Computed values

Within rMS-RPBEl, Cu6SiO8 in Fm-3m, No. 225 (at 6 GPa) is found to have an atomic volume of 11.8 Å3/atom.